Simulation summary

Substitutional C on the O site neighboring an O-site vacancy (C_O–V_O) in beta-Ga2O3 (C2/m) (on O bonded to 3 Ga at 1.91 Å on average and O bonded to 4 Ga at 2.01 Å on average, magnetization 0 μB per cell at charge +2 and 1 μB per cell at charge +1, not the lowest-energy form at charge +2) was studied in DD-r2SCAN (remark: one charge is never the lowest (negative U); the host also self-traps holes; such values missed their lab check), where its PL band width W(0 K) for hole capture by the +1 state equals 0.53 eV.
Within HISS, substitutional F on the O site neighboring substitutional Mg on the Si site (F_O–Mg_Si) in alpha-quartz SiO2 (P3_221) (total magnetic moment 1 μB for q = 0 and 0 μB for q = -1) (remark: such values missed their lab check) is found to have an emission bandwidth at 0 K for electron capture by a center of charge 0 of 0.73 eV.